{"formula": "Sn2S3Se", "sg": "P3m1", "case": "-1% biaxial strain in the (0001) plane", "xc": "PBE+D3(BJ)", "remark": "doubtful: the gap is so narrow that the bands may be inverted", "electron effective mass m* [m_0]": 0.33}
{"formula": "ZnMg₂", "sg": "No. 155", "xc": "revPBE", "theoretical electronic band gap [eV]": 0.0}